Calculated properties

Within ωB97M-V/SMD//B3LYP-D4, the aqueous reaction Si(OH)3-OH + H3PO4 (Si-O bond cleavage) (6 extra explicit H2O, [etchant] = 1 M, associative pathway) (remark: this method missed its lab check) is found to have a Gibbs energy change ΔG for forming the prereaction complex from the separated reactants at 25 °C of 26.1 kJ mol⁻¹, a ΔG‡(TS1) vs. separated reactants (Si–O formation, 25 °C) of 63.5 kJ mol⁻¹, a G(first intermediate, adduct) − G(separated reactants) at 25 °C of 56.9 kJ mol⁻¹, a ΔG‡(TS2, H transfer) measured from the separated reactants at 25 °C of 66.2 kJ mol⁻¹, a relative Gibbs energy of the adduct INT2 (25 °C, separated reactants as zero) of 52.8 kJ mol⁻¹ and a Gibbs free energy of TS3 (Si-O bond cleavage) relative to the separated reactants at 25 °C of 63.8 kJ mol⁻¹. Within LC-ωPBE-D3(BJ)/SMD//B3LYP-D4, Si–Si bond rupture on H₂O attack in aqueous medium (silicon represented by the cluster SiF3–SiH2SiH3) (3 additional explicit water molecules, pure water, associative mechanism) (remark: this method missed its lab check) is found to have a Gibbs energy change ΔG for forming the prereaction complex from the separated reactants at 25 °C of 22.4 kJ mol⁻¹, a Gibbs free energy of the first transition state (Si-O bond formation and H transfer) relative to the separated reactants at 25 °C of 49.8 kJ mol⁻¹, a relative Gibbs energy of the intermediate adduct (25 °C, separated reactants taken as zero) of 4.8 kJ mol⁻¹, a TS2 free energy relative to the sum of the isolated reactants (Si-Si breaking, transfer of 3 H, T = 25 °C) of 100.8 kJ mol⁻¹ and a product-complex free energy at 25 °C, referenced to the free reactants of -85.0 kJ mol⁻¹. HF attack on the Si–H bond of SiF3-H in aqueous solution, with H3O⁺ present (3 extra explicit H2O, [preassociated etchant] = 1 M, associative mechanism) was studied in ωB97M-V/C-PCM//B3LYP-D4 (remark: this method missed its lab check), where its Gibbs energy change ΔG for forming the prereaction complex from the separated reactants at 25 °C equals 35.6 kJ mol⁻¹, its Gibbs energy of the first transition state relative to the separated reactants (Si-F forms, Si-O forms and H transfer, 25 °C) equals 84.3 kJ/mol, its relative Gibbs energy of the intermediate adduct (25 °C, separated reactants taken as zero) equals 76.4 kJ mol⁻¹, its free energy of the Si–H cleavage/H-transfer transition state TS2 at 25 °C relative to the reactants at infinite separation equals 94.0 kJ mol⁻¹ and its product-complex free energy at 25 °C, referenced to the free reactants equals -41.8 kJ mol⁻¹. Within ωB97M-V/SMD//B3LYP-D4, the aqueous cleavage of the Si-P bond of Si(OH)3-PH2 (a cluster model of phosphorus-doped silicon) by F⁻ (3 extra explicit H2O, [etchant] = 1 M, associative pathway) (remark: this method missed its lab check) is found to have a Gibbs energy change ΔG for forming the prereaction complex from the separated reactants at 25 °C of 11.5 kJ mol⁻¹, a ΔG‡(TS1) vs. separated reactants (Si–F formation, 25 °C) of 34.0 kJ mol⁻¹, a G(first intermediate, adduct) − G(separated reactants) at 25 °C of 24.9 kJ mol⁻¹, a Gibbs free energy change ΔG on going from the separated reactants to the second TS (Si–P scission) at 25 °C of 32.7 kJ mol⁻¹, a G_rel of intermediate 2 after bond scission and attachment of a new group to the center (25 °C, reference: separated reactants) of 7.9 kJ mol⁻¹ and a ΔG(TS3, H transfer) vs. separated reactants at 25 °C of 14.2 kJ mol⁻¹. oxidation of the Si-Si bond of SiH2(OH)-SiH3 (Si cluster model) by peracetic acid(aq) with HF(aq) (multi-step oxidation pathway, 3 extra explicit waters, 1 mol L⁻¹ pre-associated etchant) was studied in ωB97M-V/C-PCM//B3LYP-D4 (remark: this method missed its lab check), where its Gibbs energy change ΔG for forming the prereaction complex from the separated reactants at 25 °C equals 35.7 kJ mol⁻¹, its Gibbs free energy of the first transition state (Si-O bond formation and H transfer) relative to the separated reactants at 25 °C equals 69.1 kJ mol⁻¹, its relative Gibbs energy of the intermediate adduct (25 °C, separated reactants taken as zero) equals 66.8 kJ mol⁻¹, its Gibbs free energy of TS2 (Si–O bond formation, Si–Si and O–O bond cleavage, 3 H transfers) relative to the separated reactants at 25 °C equals 90.3 kJ mol⁻¹ and its product-complex free energy at 25 °C, referenced to the free reactants equals -520.9 kJ mol⁻¹. the aqueous cleavage of the Si-O bond of Si(CH=CH2)(CH3)2-OSiH3 (a cluster model of a silylated oxide or low-k film) by water (helped by H3PO4) (3 extra explicit H2O, [etchant] = 1 M, associative pathway) was studied in LC-ωPBE-D3(BJ)/SMD//B3LYP-D4 (remark: this method missed its lab check), where its Gibbs energy change ΔG for forming the prereaction complex from the separated reactants at 25 °C equals 15.9 kJ mol⁻¹, its G(TS1) − ΣG(isolated reactants) at 25 °C (Si–O bond formation and 2 H transfers) equals 101.0 kJ mol⁻¹, its relative Gibbs energy of the intermediate adduct (25 °C, separated reactants taken as zero) equals 100.2 kJ mol⁻¹ and its product-complex free energy at 25 °C, referenced to the free reactants equals 33.2 kJ mol⁻¹. the aqueous cleavage of the Si-Si bond of Si(OH)3-SiH2F (a cluster model of silicon) by OH⁻ (3 further explicit waters, etchant at 1 mol/L, associative path) was studied in r²SCAN-D4/SMD//B3LYP-D4 (remark: this method missed its lab check), where its Gibbs energy change ΔG for forming the prereaction complex from the separated reactants at 25 °C equals -26.3 kJ mol⁻¹, its Gibbs free energy of the first transition state (Si-O bond formation and H transfer) relative to the separated reactants at 25 °C equals 21.2 kJ mol⁻¹, its G(first intermediate, adduct) − G(separated reactants) at 25 °C equals 2.2 kJ mol⁻¹, its Gibbs free energy of TS2 (Si–Si bond cleavage) relative to the separated reactants at 25 °C equals 26.1 kJ mol⁻¹, its G_rel of intermediate 2 after bond scission and attachment of a new group to the center (25 °C, reference: separated reactants) equals -27.6 kJ mol⁻¹ and its ΔG(TS3, H transfer) vs. separated reactants at 25 °C equals -32.5 kJ mol⁻¹. the cleavage of the Si–O bond in the Ga silicate model cluster SiF3-OGa(OH)2(H2O) by aqueous HF (3 extra explicit H2O, [etchant] = 1 M, associative pathway) was studied in ωB97M-V/SMD//B3LYP-D4 (remark: this method missed its lab check; includes the metal's uptake of water; the metal may hold too few waters; forms with a further bridge, which can be much lower, were left out), where its Gibbs energy change ΔG for forming the prereaction complex from the separated reactants at 25 °C equals -9.2 kJ mol⁻¹, its ΔG‡(TS1) vs. separated reactants (Si–F formation, 25 °C) equals 4.6 kJ mol⁻¹, its G(first intermediate, adduct) − G(separated reactants) at 25 °C equals -25.4 kJ mol⁻¹, its ΔG‡(TS2, H transfer) measured from the separated reactants at 25 °C equals -14.6 kJ mol⁻¹, its relative Gibbs energy of the adduct INT2 (25 °C, separated reactants as zero) equals -19.1 kJ mol⁻¹ and its G_rel of the 3rd TS (Si-O bond-forming step, T = 25 °C, zero at separated reactants) equals -0.6 kJ mol⁻¹.